DFT results

We ran r²SCAN on rhombohedral VW₇ [R-3m, no. 166] and found that its plasma frequency is 6.42 eV, its rms Fermi velocity is 8.31 ×10⁵ m/s, its resistivity times mean free path is 10.9 ×10⁻¹⁶ Ω m², its lowest plasma frequency is 6.39 eV, its highest plasma frequency is 6.48 eV and its resistivity times mean free path along best axis is 10.7 ×10⁻¹⁶ Ω m².

When orthorhombic Ca₃Cu₉Ga₂ [Immm, no. 71] is calculated with r²SCAN, the plasma frequency is 4.76 eV, the rms Fermi velocity is 6.10 ×10⁵ m/s, the resistivity times mean free path is 14.2 ×10⁻¹⁶ Ω m², the lowest plasma frequency is 2.70 eV, the highest plasma frequency is 5.55 eV and the resistivity times mean free path along best axis is 10.6 ×10⁻¹⁶ Ω m².

We ran r²SCAN on Na5Co2S5 [I4mm] and found that its plasma frequency is 1.29 eV, its rms Fermi velocity is 2.78 ×10⁵ m/s, its resistivity times mean free path is 82.6 ×10⁻¹⁶ Ω m², its lowest plasma frequency is 0.19 eV, its highest plasma frequency is 2.22 eV and its resistivity times mean free path along best axis is 28.1 ×10⁻¹⁶ Ω m².

We ran r²SCAN on FeNiRuGe [F-43m] and found that its plasma frequency is 5.01 eV, its rms Fermi velocity is 3.21 ×10⁵ m/s, its resistivity times mean free path is 8.73 ×10⁻¹⁶ Ω m² and its spin polarisation of current is 67 %.

When rhombohedral CuGePSe [R3m, no. 160] is calculated with r²SCAN, the plasma frequency is 1.47 eV, the rms Fermi velocity is 3.83 ×10⁵ m/s, the resistivity times mean free path is 91.0 ×10⁻¹⁶ Ω m², the lowest plasma frequency is 1.10 eV, the highest plasma frequency is 1.63 eV and the resistivity times mean free path along best axis is 77.1 ×10⁻¹⁶ Ω m².

We ran r²SCAN+rVV10 on monoclinic TlBa₆I₅ [C2/m, no. 12] and found that its plasma frequency is 2.50 eV, its rms Fermi velocity is 5.04 ×10⁵ m/s, its resistivity times mean free path is 40.5 ×10⁻¹⁶ Ω m², its lowest plasma frequency is 2.33 eV, its highest plasma frequency is 2.58 eV and its resistivity times mean free path along best axis is 37.8 ×10⁻¹⁶ Ω m².

We ran r²SCAN on tetragonal Y₄MgZn₅ [P4/mmm, no. 123] and found that its plasma frequency is 3.41 eV, its rms Fermi velocity is 3.71 ×10⁵ m/s, its resistivity times mean free path is 18.1 ×10⁻¹⁶ Ω m², its lowest plasma frequency is 2.95 eV, its highest plasma frequency is 3.62 eV and its resistivity times mean free path along best axis is 16.2 ×10⁻¹⁶ Ω m².

When CaZrIr4 [F-43m] is calculated with r²SCAN, the plasma frequency is 2.39 eV, the rms Fermi velocity is 3.02 ×10⁵ m/s and the resistivity times mean free path is 29.4 ×10⁻¹⁶ Ω m².

When Sr2Rh4GeSb3 [P-4m2] is calculated with r²SCAN, the plasma frequency is 3.93 eV, the rms Fermi velocity is 4.58 ×10⁵ m/s, the resistivity times mean free path is 15.3 ×10⁻¹⁶ Ω m², the lowest plasma frequency is 2.88 eV, the highest plasma frequency is 4.37 eV and the resistivity times mean free path along best axis is 12.0 ×10⁻¹⁶ Ω m².

We ran r²SCAN on orthorhombic Pt₂GaCrO₈ [Cmmm, no. 65] and found that its plasma frequency is 1.51 eV, its rms Fermi velocity is 1.74 ×10⁵ m/s, its resistivity times mean free path is 40.6 ×10⁻¹⁶ Ω m², its lowest plasma frequency is 1.18 eV, its highest plasma frequency is 1.89 eV and its resistivity times mean free path along best axis is 27.2 ×10⁻¹⁶ Ω m².

When hexagonal ScZr₂B₆ [P6/mmm, no. 191] is calculated with r²SCAN, the plasma frequency is 5.19 eV, the rms Fermi velocity is 8.01 ×10⁵ m/s, the resistivity times mean free path is 14.8 ×10⁻¹⁶ Ω m², the lowest plasma frequency is 4.85 eV, the highest plasma frequency is 5.35 eV and the resistivity times mean free path along best axis is 13.9 ×10⁻¹⁶ Ω m².

When rhombohedral La₈P₃NTe₄ [R-3m, no. 166] is calculated with r²SCAN+rVV10, the plasma frequency is 2.59 eV, the rms Fermi velocity is 4.54 ×10⁵ m/s, the resistivity times mean free path is 35.0 ×10⁻¹⁶ Ω m², the lowest plasma frequency is 1.75 eV, the highest plasma frequency is 2.92 eV and the resistivity times mean free path along best axis is 27.8 ×10⁻¹⁶ Ω m².

When Ag3Al [R3] is calculated with r²SCAN, the plasma frequency is 3.53 eV, the rms Fermi velocity is 7.11 ×10⁵ m/s, the resistivity times mean free path is 29.1 ×10⁻¹⁶ Ω m², the lowest plasma frequency is 3.52 eV, the highest plasma frequency is 3.53 eV and the resistivity times mean free path along best axis is 29.1 ×10⁻¹⁶ Ω m².

We ran r²SCAN on orthorhombic CaIr₂Ga₃ [Cmcm, no. 63] and found that its plasma frequency is 3.72 eV, its rms Fermi velocity is 4.80 ×10⁵ m/s, its resistivity times mean free path is 19.3 ×10⁻¹⁶ Ω m², its lowest plasma frequency is 3.50 eV, its highest plasma frequency is 3.99 eV and its resistivity times mean free path along best axis is 16.6 ×10⁻¹⁶ Ω m².

We ran r²SCAN on tetragonal Y₄HfPd₁₅ [P4/mmm, no. 123] and found that its plasma frequency is 3.99 eV, its rms Fermi velocity is 6.28 ×10⁵ m/s, its resistivity times mean free path is 20.9 ×10⁻¹⁶ Ω m², its lowest plasma frequency is 3.93 eV, its highest plasma frequency is 4.02 eV and its resistivity times mean free path along best axis is 19.5 ×10⁻¹⁶ Ω m².

When tetragonal La₃W₂N₆ [I4/mmm, no. 139] is calculated with r²SCAN, the plasma frequency is 3.36 eV, the rms Fermi velocity is 4.15 ×10⁵ m/s, the resistivity times mean free path is 20.7 ×10⁻¹⁶ Ω m², the lowest plasma frequency is 1.18 eV, the highest plasma frequency is 4.03 eV and the resistivity times mean free path along best axis is 14.8 ×10⁻¹⁶ Ω m².

When cubic ZnMn₂Se₄ [Fd-3m, no. 227] is calculated with r²SCAN, the plasma frequency is 2.28 eV, the rms Fermi velocity is 3.31 ×10⁵ m/s, the resistivity times mean free path is 32.6 ×10⁻¹⁶ Ω m² and the spin polarisation of current is 100 %.

When RuRh6Pt [P4/mmm] is calculated with r²SCAN, the plasma frequency is 7.51 eV, the rms Fermi velocity is 5.22 ×10⁵ m/s, the resistivity times mean free path is 4.86 ×10⁻¹⁶ Ω m², the lowest plasma frequency is 6.71 eV, the highest plasma frequency is 7.88 eV and the resistivity times mean free path along best axis is 4.41 ×10⁻¹⁶ Ω m².

When orthorhombic MnRhZn₄ [Immm, no. 71] is calculated with r²SCAN, the plasma frequency is 3.58 eV, the rms Fermi velocity is 5.61 ×10⁵ m/s, the resistivity times mean free path is 22.7 ×10⁻¹⁶ Ω m², the lowest plasma frequency is 2.72 eV, the highest plasma frequency is 4.79 eV and the resistivity times mean free path along best axis is 13.1 ×10⁻¹⁶ Ω m².

When orthorhombic RhPd₁₄Zn [Amm2, no. 38] is calculated with r²SCAN, the plasma frequency is 4.46 eV, the rms Fermi velocity is 3.23 ×10⁵ m/s, the resistivity times mean free path is 10.2 ×10⁻¹⁶ Ω m², the lowest plasma frequency is 3.56 eV, the highest plasma frequency is 4.85 eV and the resistivity times mean free path along best axis is 8.70 ×10⁻¹⁶ Ω m².

When Sc4Ag3Ga [P4/mmm] is calculated with r²SCAN, the plasma frequency is 4.04 eV, the rms Fermi velocity is 4.26 ×10⁵ m/s, the resistivity times mean free path is 13.6 ×10⁻¹⁶ Ω m², the lowest plasma frequency is 3.22 eV, the highest plasma frequency is 4.39 eV and the resistivity times mean free path along best axis is 11.8 ×10⁻¹⁶ Ω m².

We ran r²SCAN on V4PtGa [Cmc21] and found that its plasma frequency is 2.38 eV, its rms Fermi velocity is 2.15 ×10⁵ m/s, its resistivity times mean free path is 20.0 ×10⁻¹⁶ Ω m², its lowest plasma frequency is 1.42 eV, its highest plasma frequency is 3.42 eV and its resistivity times mean free path along best axis is 10.2 ×10⁻¹⁶ Ω m².

When orthorhombic Ti₆Fe₅Ga [Immm, no. 71] is calculated with r²SCAN, the plasma frequency is 3.76 eV, the rms Fermi velocity is 3.62 ×10⁵ m/s, the resistivity times mean free path is 14.1 ×10⁻¹⁶ Ω m², the lowest plasma frequency is 3.17 eV, the highest plasma frequency is 4.13 eV and the resistivity times mean free path along best axis is 12.1 ×10⁻¹⁶ Ω m².

When τ-boride Nb₂Co₂₁B₆ is calculated with r²SCAN, the plasma frequency is 2.92 eV, the rms Fermi velocity is 2.15 ×10⁵ m/s, the resistivity times mean free path is 15.7 ×10⁻¹⁶ Ω m² and the spin polarisation of current is 51 %.

When tetragonal RhAuAl₂ [P4/mmm, no. 123] is calculated with r²SCAN, the plasma frequency is 6.91 eV, the rms Fermi velocity is 8.82 ×10⁵ m/s, the resistivity times mean free path is 9.98 ×10⁻¹⁶ Ω m², the lowest plasma frequency is 6.53 eV, the highest plasma frequency is 7.61 eV and the resistivity times mean free path along best axis is 7.75 ×10⁻¹⁶ Ω m².

When tetragonal MgNb₃Ir₄ [P4/mmm, no. 123] is calculated with r²SCAN, the plasma frequency is 6.36 eV, the rms Fermi velocity is 5.47 ×10⁵ m/s, the resistivity times mean free path is 7.29 ×10⁻¹⁶ Ω m², the lowest plasma frequency is 5.65 eV, the highest plasma frequency is 6.68 eV and the resistivity times mean free path along best axis is 6.48 ×10⁻¹⁶ Ω m².

We ran r²SCAN+rVV10 on Ba2Ni2Rh [R-3m] and found that its plasma frequency is 2.70 eV, its rms Fermi velocity is 4.07 ×10⁵ m/s, its resistivity times mean free path is 30.0 ×10⁻¹⁶ Ω m², its lowest plasma frequency is 1.76 eV, its highest plasma frequency is 3.06 eV and its resistivity times mean free path along best axis is 23.8 ×10⁻¹⁶ Ω m².

When CaPd5As2 [Immm] is calculated with r²SCAN, the plasma frequency is 3.30 eV, the rms Fermi velocity is 3.25 ×10⁵ m/s, the resistivity times mean free path is 16.7 ×10⁻¹⁶ Ω m², the lowest plasma frequency is 2.93 eV, the highest plasma frequency is 3.62 eV and the resistivity times mean free path along best axis is 14.4 ×10⁻¹⁶ Ω m².

When orthorhombic HfZrAuZn [Amm2, no. 38] is calculated with r²SCAN, the plasma frequency is 3.80 eV, the rms Fermi velocity is 3.58 ×10⁵ m/s, the resistivity times mean free path is 12.9 ×10⁻¹⁶ Ω m², the lowest plasma frequency is 2.55 eV, the highest plasma frequency is 4.33 eV and the resistivity times mean free path along best axis is 9.50 ×10⁻¹⁶ Ω m².

We ran r²SCAN on Au3Ga2 [Pnma] and found that its plasma frequency is 4.81 eV, its rms Fermi velocity is 8.07 ×10⁵ m/s, its resistivity times mean free path is 18.2 ×10⁻¹⁶ Ω m², its lowest plasma frequency is 4.57 eV, its highest plasma frequency is 4.94 eV and its resistivity times mean free path along best axis is 17.3 ×10⁻¹⁶ Ω m².

When Hf4InC2S [P-6m2] is calculated with r²SCAN, the plasma frequency is 3.18 eV, the rms Fermi velocity is 6.10 ×10⁵ m/s, the resistivity times mean free path is 29.9 ×10⁻¹⁶ Ω m², the lowest plasma frequency is 1.93 eV, the highest plasma frequency is 3.65 eV and the resistivity times mean free path along best axis is 23.0 ×10⁻¹⁶ Ω m².

We ran r²SCAN on tetragonal Ca₆GaAl [I4/mmm, no. 139] and found that its plasma frequency is 4.04 eV, its rms Fermi velocity is 5.38 ×10⁵ m/s, its resistivity times mean free path is 17.4 ×10⁻¹⁶ Ω m², its lowest plasma frequency is 3.81 eV, its highest plasma frequency is 4.47 eV and its resistivity times mean free path along best axis is 14.0 ×10⁻¹⁶ Ω m².